Calculated properties

r2SCAN+D3(BJ) predicts that neutral Vac_Te (site 1 of 4) in BiTe2 (space group C2/m, #12) (in the tellurium-rich limit, using a cell of 36 atoms) (remark: doubtful) has a formation energy of 1.34 eV.